Calculated properties

* LaBi3Te6 (space group P21/m): r²SCAN+rVV10 calculated dE_g^dir/d ln V -0.01 eV, bulk modulus 32.1 GPa
* NaMnSi$_{2}$O$_{6}$ pyroxene: r²SCAN+U calculated dE_g^dir/d ln V -3.01 eV, fractional change in magnetic moment per fractional change in volume 0.14, bulk modulus 128 GPa
* CrO(PO$_{4}$) (space group P$\bar{1}$, No. 2): r²SCAN+U calculated dE_g^dir/d ln V 0.83 eV, fractional change in magnetic moment per fractional change in volume 0.08, bulk modulus 39.2 GPa
* CaLa$_{2}$ZrO$_{6}$ (space group R$\bar{3}$, No. 148): r2SCAN meta-GGA calculated dE_g^dir/d ln V -2.23 eV, bulk modulus 99.3 GPa